First-principles data

According to GGA-PBEsol, a (001) slab of PaCl4 (protactinium tetrachloride) [I4_1/amd] (11.2-Å-thick slab) has a magnetization M of 0.20 Bohr magnetons per atom.
At the r²SCAN level, a (001)-cut slab of CoNi (approximately 8 Å in thickness, {10-11}-oriented in the parent hexagonal frame, manganese in place of the outermost cobalt) shows a magnetization M of 1.76 Bohr magnetons per atom.